LAK on r2SCAN geometries run on low-density amorphous InGaZnO4 (4.75 g/cm³), In atom (bonded to 5 O; 3.50 Å from the defect) at interstitial H (charge -1; as H on metal; nearest metals In at 1.8 Å, Ga at 2.8 Å, In at 3.1 Å, In at 3.1 Å and Zn at 3.2 Å) (remark: such values missed their lab check, which had only other elements; a learned potential made the glass; usually not the lowest form at this charge) finished: C_Q (e²qQ/h) of ¹¹⁵In = 256 MHz
r²SCAN run on amorphous indium gallium zinc oxide with an atomic ratio of In:Ga:Zn = 2:1:1, Zn atom (bonded to 4 O; 3.41 Å from the defect) at an O vacancy holding two H (charge 0; as two H on metals; the missing O was bonded to 1 In, 1 Ga and 1 Zn; nearest metals Zn at 1.5 Å, Ga at 2.0 Å, In at 2.2 Å, Ga at 2.8 Å and Zn at 3.7 Å) (remark: not checked against measurements; a learned potential made the glass; with the core hole its sign may differ) finished: Zn 1s binding energy shift in the initial-state approximation, relative to the Zn mean in the pristine film = 0.15 eV, initial-state Zn 1s core-level shift (CLS) from the same atom's binding energy in the pristine structure = 0.05 eV
r²SCAN run on aluminum (Al) (Fm-3m), (111) cleavage through a layer of substitutional Y on Al sites, Y at the cleaved surface after relaxation, Y areal density 3.63 nm⁻², i.e. 1 per 4 in-plane primitive cells, uncharged cell, interlayer spacing 2.30 Å at the cut finished: E_vac − E_F (of the face with Y) = 2.78 eV
transition-state theory on optB88-vdW//r2SCAN+rVV10 run on amorphous HfO2 with 6.7 OH per nm², tetrakis(dimethylamido)hafnium adsorbed on a full inhibitor layer of trichloro(propyl)silane (bound by Si(nPr)Cl3 + H* → SiC3H7Cl2* + HCl; 2.5 per nm²), 1.19 nm² cell (remark: not checked against measurements; one patch of a glass that a learned potential made; with estimated vibrations) finished: Arrhenius activation energy of molecular desorption at 250 °C = 1.06 eV, decadic logarithm of the molecular desorption rate constant in s⁻¹ at 150 °C = 6.5, decadic logarithm of the molecular desorption rate constant in s⁻¹ at 250 °C = 8.9, decadic logarithm of the molecular desorption rate constant in s⁻¹ at 350 °C = 10.5